[LDA] TiGeSi(0 0 1) slab in C2/c, #15, 10.8 Å film (remark: doubtful: it includes the strain energy of another functional's geometry): surface energy σ = 2.0 J/m²
[SCAN] GeSb2Se2Te2 in R3m, neutral Te vacancy (next to 3 Ge and 3 Sb), 28-atom cell, from the pure elements (remark: doubtful: it includes the strain energy of another functional's geometry): ΔE_f = 1.5 eV